Calculated properties

At the DFT-PBE level, Ti-site Nb in TiHf2Se6 in P-3m1, #164 (1 of 4 replaced) (remark: doubtful: it includes the strain energy of another functional's geometry) shows a substitution energy of 1.0 eV.
At the RPBE+D3 level, Mg-site Zn (next to 1 S and 3 Te) in Mg3S2Te in P3m1, #156 (1 of 12 replaced) (remark: doubtful: it includes the strain energy of another functional's geometry) shows a substitution energy of 0.8 eV.
At the PET-MAD-S 1.6 (machine-learned potential) level, Si-site P (site 1 of 7) in ordered Ge0.125Si0.875 in Pm, #6 (1 of 28 replaced) shows a substitution energy of 0.0 eV.
According to PBE+D3(BJ), Se-site Sb in SnZrS3Se in P3m1, #156 (1 of 4 replaced) has a substitution energy of 1.5 eV.
According to LAK, As-site S in ordered AlP0.5As0.5 in R3m, #160 (1 of 7 replaced) (remark: doubtful: it includes the strain energy of another functional's geometry) has a substitution energy of 0.4 eV.
According to DFT-PBEsol, Ta substituting for Ti in tetragonal SrTiO3 in I4/mcm (1 in 8) has a substitution energy of 0.6 eV.
At the SevenNet-0 (machine-learned potential) level, P-site Ge in cristobalite-type boron phosphate in I-4, #82 (1 of 5 replaced) shows a substitution energy of 4.1 eV.
According to rev-vdW-DF2, Te-site Se (site 2 of 4) in ordered W0.25Mo0.75Te2 in P-6m2, #187 (1 of 24 replaced) (remark: doubtful: it includes the strain energy of another functional's geometry) has a substitution energy of -0.6 eV.
According to DFT-PBEsol, Ga-site Sn in GaNO4 in I-4, #82 (1 of 4 replaced) has a substitution energy of 2.2 eV.
According to DFT (r2SCAN), Al-site Zn in AlNb6SiC4 in P-6m2, #187 (1 of 4 replaced) (remark: doubtful: it includes the strain energy of another functional's geometry) has a substitution energy of 0.5 eV.
At the revPBE level, S-site Sb (site 1 of 3) in zinc sulfide in R3m, #160 (1 of 12 replaced) (remark: doubtful: it includes the strain energy of another functional's geometry) shows a substitution energy of 2.9 eV.
At the PET-OMat-S (machine-learned potential) level, Mn substituting for Ti in Ti6Ni16Ge7 in Fm-3m (1 in 6) shows a substitution energy of 1.3 eV.
According to DFT (r2SCAN), Si at a substitutional site in a sheet of phosphorus (1 of 32 replaced) has a substitution energy of 1.0 eV.
At the DFT-PBEsol level, Cl substituting for Se (next to 4 Hg) in Hg3Zn3S4Se2 in P3m1 (1 in 6) shows a substitution energy of -0.1 eV.
At the DFT-PBEsol level, Au substituting for Pt (12-fold site) in Pt5HgP in P4/mmm (1 in 20) shows a substitution energy of 0.0 eV.
According to MACE-MPA-0 (machine-learned potential), Se-site Bi (next to 3 Sn) in PtSnSe4 in P-3m1, #164 (1 of 16 replaced) (remark: doubtful: it includes the strain energy of another functional's geometry) has a substitution energy of 1.2 eV.
According to DFT-PBEsol, Sb-site S in In3P2Sb in P3m1, #156 (+2% biaxial strain in the (0001) plane (cubic {111}), 1 in 4 substituted) (remark: doubtful) has a substitution energy of -0.6 eV.
According to PET-OMAD-S (machine-learned potential), Mg-site Ag (16-fold site) in Al12ScMg16 in I-43m, #217 (1 of 16 replaced) has a substitution energy of 0.1 eV.
At the DFT (r2SCAN) level, C-site Cl in ordered Hf0.5Zr0.5C in R-3m, #166 (1 of 32 replaced) (remark: doubtful) shows a substitution energy of 0.4 eV.
At the DFT (r2SCAN) level, O-site P in sapphire (alumina) (1 of 24 replaced) (remark: doubtful: it includes the strain energy of another functional's geometry) shows a substitution energy of 10.8 eV.
At the DFT (r2SCAN) level, Cd-site Ga in ordered Cd0.5Hg0.5S in P-4m2, #115 (1 of 8 replaced) shows a substitution energy of 0.4 eV.
According to DFT-PBEsol, Al-site Zn (site 2 of 2) in ordered In0.25Ga0.25Al0.5Sb in P1, #1 (1 of 8 replaced) (remark: doubtful: it includes the strain energy of another functional's geometry) has a substitution energy of 0.8 eV.
According to PET-OMat-S (machine-learned potential), C-site P (site 5 of 5) in ordered Sn0.4Si0.6C in P3m1, #156 (1 of 15 replaced) has a substitution energy of 0.0 eV.
According to DFT-PBE, Si at a substitutional site in a sheet of carbon (+3.2% in-plane biaxial strain, 1 in 32 substituted) (remark: doubtful: it includes the strain energy of another functional's geometry) has a substitution energy of 2.8 eV.